At the CCSD(T)//PBE0-D3(BJ) level, the gas-phase reaction ZnCpMe → ZnMe + Cp (remark: not checked against measurements) shows a bond strength as the dissociation enthalpy at T = 298 K of 334.5 kJ/mol. According to CCSD(T)//PBE0-D3(BJ), the gas-phase reaction Cr(C6H6)(CO)3 → Cr(C6H6)(CO)2 + CO (remark: a ground state's spin is unsure; the program warned about an electronic state) has a bond strength as the dissociation enthalpy at T = 298 K of 208.8 kJ/mol.